DFT results

crystal & symmetry & system & method & no. of unpaired electrons for defect charge +1 & no. of unpaired electrons for defect charge 0 & no. of unpaired electrons for defect charge -1 \\
\hline
rubidium hexachloroplatinate & Fm-3m & hydrogen at an interstitial site (H_i) & r2SCAN+rVV10 with HSE06 band edges & 0.00 & 1 & 0.00 \\